Within DFT (PBEsol), ZrTi₂Nb₂N₅ [I4mm] is found to have a bulk modulus of 298 GPa.